Simulation summary

Compound  System  Method  Remark  Ruthenium 3d5/2 electron binding energy below the Fermi level after calibration against a single experimental peak [eV]  ΔEB(Ru 3d5/2) relative to the substrate line [eV]  Initial-state term of ΔEB(Ru 3d5/2) relative to the substrate line [eV]  Relaxation contribution to the Ru 3d5/2 chemical shift with respect to the substrate peak [eV]
clean Ru(0001)  surface Ru atom (bonded to 9 Ru, and to O of the adsorbate; level with the adsorbate-free surface's top heavy atom) beside intact adsorbed EtCOOH, 0.99 nm⁻² coverage  r²SCAN ΔSCF on r²SCAN+rVV10 geometries  its lab check passed, but had no case like this  279.87  -0.13  -0.08  -0.05